Calculated properties

formula; space group; system; theory; distance between the In-P neighbours that the load stretches most (at 0% compressive strain) [Å]; distance between the In-P neighbours that the load stretches most (at 0.8% compressive strain) [Å]; distance between the In-P neighbours that the load stretches most (at 2% compressive strain) [Å]; distance between the In-P neighbours that the load stretches most (at 4% compressive strain) [Å]; distance between the In-P neighbours that the load stretches most (at 6% compressive strain) [Å]; distance between the In-P neighbours that the load stretches most (at 8% compressive strain) [Å]
indium phosphide (InP); No. 216; in compression along [110], other stresses relaxed; r2SCAN; 2.558; 2.556; 2.555; 2.552; 2.549; 2.545